Simulation summary

r²SCAN run on polar Pca2₁ Hf0.5Zr0.5O2 containing Ca on 3.12% of cation sites together with compensating O-site vacancies on 1.56% of O sites, (111)-oriented film, ε = -2% (biaxial), one Zr16Hf15CaO63 special quasirandom structure, monodomain, x1 along the long cell axis, x3 along P referenced to fluorite (remark: not checked against measurements) finished: substrate-clamped piezoelectric constant d33,f in the out-of-plane direction = -4.07 pm/V
PBEsol run on polar Pca2₁ HfO2 containing Ba on 3.12% of cation sites together with compensating O-site vacancies on 1.56% of O sites, (111)-oriented film, ε = -3% (biaxial), one Hf31BaO63 special quasirandom structure, monodomain, x1 along the long cell axis, x3 along P referenced to fluorite (remark: not checked against measurements) finished: substrate-clamped piezoelectric constant d33,f in the out-of-plane direction = -4.12 pm/V
LDA run on Sc-doped wurtzite AlN with Sc on 25% of cation sites, single-domain (0001) epitaxial film, 0% biaxial strain, alloy modeled by one Al36Sc12N48 SQS (remark: not checked against measurements) finished: substrate-clamped piezoelectric constant d33,f in the out-of-plane direction = 10.86 pm/V
PBEsol run on Lu-doped wurtzite GaN with Lu on 16.7% of cation sites, single-domain (0001) epitaxial film, 0% biaxial strain, alloy modeled by one Ga40Lu8N48 SQS (remark: the same calculation in r2SCAN+rVV10 missed its lab check) finished: substrate-clamped piezoelectric constant d33,f in the out-of-plane direction = 4.32 pm/V
r2SCAN+rVV10 run on polar Pca2₁ Hf0.5Zr0.5O2 containing Y on 12.5% of cation sites together with compensating O-site vacancies on 3.12% of O sites, (111)-oriented film, ε = +2% (biaxial), one Hf14Zr14Y4O62 special quasirandom structure, monodomain, x1 along the long cell axis, x3 along P referenced to fluorite (remark: not checked against measurements; the polar phase is strongly distorted) finished: substrate-clamped piezoelectric constant d33,f in the out-of-plane direction = 3.26 pm/V
PBEsol run on wurtzite AlN:Hf with 6.25% cation-site substitution and 2.08% of cation sites vacant for charge compensation, single-domain (0001) epitaxial film, 0% biaxial strain, alloy modeled by one Al44Hf3N48 SQS (remark: the same calculation in r2SCAN+rVV10 missed its lab check) finished: substrate-clamped piezoelectric constant d33,f in the out-of-plane direction = 6.05 pm/V
PBEsol run on polar Pca2₁ Hf0.5Zr0.5O2 containing Be on 3.12% of cation sites together with compensating O-site vacancies on 1.56% of O sites, (111)-oriented film, ε = 0% (biaxial), one Zr16Hf15BeO63 special quasirandom structure, monodomain, x1 along the long cell axis, x3 along P referenced to fluorite (remark: not checked against measurements) finished: substrate-clamped piezoelectric constant d33,f in the out-of-plane direction = -1.64 pm/V
LDA run on polar Pca2₁ Hf0.5Zr0.5O2 containing Mg on 3.12% of cation sites together with compensating O-site vacancies on 1.56% of O sites, (111)-oriented film, ε = +3% (biaxial), one Zr16Hf15MgO63 special quasirandom structure, monodomain, x1 along the long cell axis, x3 along P referenced to fluorite (remark: not checked against measurements) finished: substrate-clamped piezoelectric constant d33,f in the out-of-plane direction = 4.28 pm/V
r2SCAN+rVV10 run on Ce-alloyed polar Pca2₁ HfO2 with Ce on 6.25% of cation sites, (111)-oriented film, ε = -1% (biaxial), one Hf30Ce2O64 special quasirandom structure, monodomain, x1 along the long cell axis, x3 along P referenced to fluorite (remark: not checked against measurements) finished: substrate-clamped piezoelectric constant d33,f in the out-of-plane direction = -2.65 pm/V
LDA run on polar Pca2₁ Hf0.5Zr0.5O2 containing Y on 6.25% of cation sites together with compensating O-site vacancies on 1.56% of O sites, (111)-oriented film, ε = -1% (biaxial), one Hf15Zr15Y2O63 special quasirandom structure, monodomain, x1 along the long cell axis, x3 along P referenced to fluorite (remark: not checked against measurements) finished: substrate-clamped piezoelectric constant d33,f in the out-of-plane direction = -2.20 pm/V
r²SCAN run on wurtzite-type AlN with magnesium substituted on 8.33% and silicon on 8.33% of the cation sites, single-domain (0001) epitaxial film, 0% biaxial strain, alloy modeled by one Al40Mg4Si4N48 SQS (remark: the same calculation in r2SCAN+rVV10 missed its lab check) finished: substrate-clamped piezoelectric constant d33,f in the out-of-plane direction = 3.97 pm/V
r²SCAN run on Ga-doped wurtzite Al0.75Sc0.25N with Ga on 16.7% of cation sites, single-domain (0001) epitaxial film, -2% biaxial strain, alloy modeled by one Al28Sc12Ga8N48 SQS (remark: the same calculation in r2SCAN+rVV10 missed its lab check) finished: substrate-clamped piezoelectric constant d33,f in the out-of-plane direction = 4.48 pm/V